First-principles data

[r2SCAN+U] Ni2SiO5 [Pm]: maximum local moment m_max = 1.68 μB, saturation magnetization = 0.06 T
[r2SCAN+U] Sr2BiFeO6 [P21/m]: V/N = 13 Å3/atom
[r²SCAN] Cu2TiO4 [Imma]: N(E_F) = 0.214 per eV per atom
[r²SCAN] CrV7Si3BO16 [R3m]: V/N = 9 Å3/atom